DFT results

reaction Ir(MeCp)(chd)* → Ir(chd)* + (MeCp)* on Ir(111) precovered with 3.7 NH per nm², 1.61 nm² cell, chd: 1,3-cyclohexadiene by rev-vdW-DF2 (remark: the search may have missed a lower arrangement of the layer; DFT didn't follow the whole path) -> TS Ir···C distance (bond cleavage) 2.16 Å, imaginary frequency of the transition state (magnitude, rigid slab) 209 cm^-1, q<sub>ads</sub>(TS), net Bader charge 0.18 e, ZPE correction to the forward barrier -0.11 eV